Computed values

HSEsol gives Hf3TaN3 [No. 160] (at the lattice parameters of Hf3ZrN3) a N(E) within ~0.2 eV of E_F of 0.256 states/eV per atom.